Computed values

Calculations on La3ScAl8 (R3m) with r2SCAN yield an electrons per atom (filled shells, La 5d) of 2.5, a band centre from the Fermi level (filled shells, La 5d) of -2.10 eV, an electrons per atom (filled shells, La 4f) of 0.2, a band centre from the Fermi level (filled shells, La 4f) of -1.36 eV, an electrons per atom (filled shells, Sc 3d) of 1.8 and a band centre from the Fermi level (filled shells, Sc 3d) of -1.34 eV.

Calculations on BaMg2AgGa (I4mm) with r2SCAN yield a quadrupole coupling size (Ga) of 18.1 MHz and a highest NQR line (Ga) of 9.05 MHz.